Calculated properties

crystal  space group  system  method  remark  result  expt.
Fe<sub>3</sub>Ni<sub>3</sub>Pt  I4mm, no. 107  -  SevenNet-0 (machine-learned potential)  -  V/N 11.6 Å³/atom  -
Zr<sub>2</sub>Ti<sub>3</sub>NbN<sub>6</sub>  Pm, no. 6  neutral Zr-on-Ti antisite (ZrTi) (site 3 of 3), 24-site supercell, all Δμ = 0 relative to the elemental phases  PET-OMat-S (machine-learned potential)  -  formation enthalpy 0.14 eV  -
Cd3In2GeO8  P1  Sb substituting for Cd (site 1 of 3), 1 in 6  DFT (r2SCAN)  -  calculated largest energy gap near the Fermi level 1.058 eV; calculated HOMO-LUMO gap 0.000 eV  -
β-manganese pyrovanadate  C2/m, no. 12  -  DFT (r2SCAN)  -  mean interatomic distance between manganese and its 6 nearest neighbouring atoms 2.134 Å  -
Cd<sub>4</sub>SSe<sub>3</sub>  P3m1, no. 156  substitutional Hg on the Cd site (HgCd) (site 3 of 8), 1 in every 24 substituted  vdW-DF-cx  doubtful: it includes the strain energy of another functional's geometry  ΔE<sub>sub</sub> 0.63 eV  -
gallium phosphide  P4<sub>2</sub>/mnm, no. 136  (001)-oriented surface, 3.8 Å thick layer  DFT (r2SCAN)  -  E<sub>vac</sub> − E<sub>VBM</sub> 6.10 eV  GaP (F-43m): ionisation energy 6.01 eV
LaCuO<sub>3</sub>  P2<sub>1</sub>/c, no. 14  neutral vacant La site (VLa), supercell of 40 atoms  DFT (PBEsol)  -  net spin magnetisation per cell 3 μB; largest atomic spin magnetic moment 0.423 μB  -
Co2FeAl  Fm-3m  Cu substituting for Fe, 25% Cu  PBEsol+DMFT  -  largest long-lived d-shell local moment in the paramagnetic state 2.524 μB; largest instantaneous d-shell magnetic moment 2.750 μB  -
Mn<sub>3</sub>Au<sub>4</sub>  I4/mmm, no. 139  -  DFT (PBEsol)  not the ground state  lattice constant a 3.303 Å; length of lattice vector c 20.10 Å  -
Ca2Pd3  P4/mbm  (100) surface, 3.5 Å film  hybrid DFT (HSE06)  -  E<sub>vac</sub> − E<sub>F</sub> 2.98 eV  -
Nb<sub>2</sub>Co<sub>3</sub>Cu  R-3m, no. 166  neutral Co-on-Nb antisite (CoNb), supercell of 24 atoms  HISS  doubtful: the cells may be in different spin or electronic states, so their differences needn't come from the stated change  average DOS within approximately ±0.4 eV of the Fermi level 0.389 states/eV per atom; net spin magnetisation per cell 28.81 μB  -
Sr<sub>2</sub>FeNiO<sub>6</sub>  Fm-3m, no. 225  substitutional Cu on the Fe site (CuFe), 1 in every 4 substituted  DFT (r2SCAN)  doubtful  ΔE<sub>sub</sub> 4.19 eV  -